DFT results

| Crystal | Symmetry | Case | Method | Remark | Result |
|---|---|---|---|---|---|
| cubic Li3Bi | Fm-3m | neutral Bi vacancy, 32-atom cell | r²SCAN | - | net spin moment of the cell 0.998 μB; largest spin moment on one atom 0.021 μB |
| FeCoPt2 | Pmmm, no. 47 | - | GGA-PBE | - | lattice constant a 2.678 Å; lattice constant b 3.687 Å; lattice constant c 5.354 Å; density 15.86 g/cm³; mean distance to the nearest neighbour 2.640 Å; shortest distance between two atoms 2.637 Å |
| (110)-oriented IrSn2 surface | Fm-3m, no. 225 | 6.7 Å slab | GGA-PBEsol | - | mean distance to the nearest neighbour 2.700 Å; distance between the film's outermost nuclei 4.562 Å; shortest distance between two atoms 2.649 Å |
| hcp Ni | P63/mmc | (0001) surface, 16.1 Å film | GGA-PBEsol | - | density of states within about 0.2 eV of the Fermi level 1.979 states/eV per atom; spin polarisation near the Fermi level -83.48 %; largest spin moment on one atom 0.757 μB |
| (010)-oriented RhIrO4 surface | Cmmm, no. 65 | 6.4 Å slab | GGA-PBE | - | work function 6.2 eV |
| InBP2 | R3m, no. 160 | Pb on the In site, 1 out of 7 | GGA-PBE | - | lattice constant a 3.667 Å; lattice constant c 19.18 Å; mean distance from the doped site to its 4 nearest neighbours 2.594 Å; change in volume per atom 0.637 % |
| (10-10)-oriented Cd6Te5Se surface | P31m, no. 157 | 20.8 Å slab | GGA-PBE | - | surface energy 0.2 J/m² |
| In4GaSb3P2 | Imm2 | - | PET-OMAD-S (machine-learned potential) | - | bulk modulus 50 GPa |
| (11-20)-oriented CuZnS2 surface | P3m1, no. 156 | 7.3 Å slab | GGA-PBEsol | - | density of states within about 0.2 eV of the Fermi level 0.473 states/eV per atom |
| Sc2AlGaO6 | R3, no. 146 | - | SevenNet-0 (machine-learned potential) | - | elastic Debye temperature 642.3 K |
| (11-20)-oriented ordered AlP0.6As0.4 surface | R3m, no. 160 | 3.9 Å slab | GGA-PBEsol | - | electron affinity 3.8 eV |
| YLuSi2O7 | C2, no. 5 | - | MS2 | - | mean electron mass 0.49 electron masses |
| Pb2Mg3As2O2 | I4/mmm, no. 139 | neutral Mg monovacancy (4-fold site), vs. pure elements, 36 atoms/cell | r2SCAN+rVV10 | doubtful: it includes the strain energy of another functional's geometry | defect formation energy 5.7 eV |
| ordered GaSe0.5S0.5 | - | neutral Ga antisite on the Se site in a sheet, supercell of 32 atoms | LDA | doubtful | work function 5.4 eV |
| HfZrTi2N2 | Cmmm | - | PET-OMat-S (machine-learned potential) | without LO-TO splitting | top optical phonon 565 cm⁻¹ |
| HgS | P63mc | As substituting for S (site 1 of 3), 1 in 18 | SevenNet-l3i5 (machine-learned potential) | - | substitution energy 0.7 eV |